[DFT-PBEsol] ScCuMnGe2 [I-4m2], cell parameters taken from YCuMnGe2: lowest optical phonon at the zone centre (negative if imaginary) = 90.56 cm⁻¹
[PET-OMat-S (machine-learned potential)] In4Al2P3As3 [P3m1], at 4 GPa: lowest optical phonon at the zone centre (negative if imaginary) = 28.17 cm⁻¹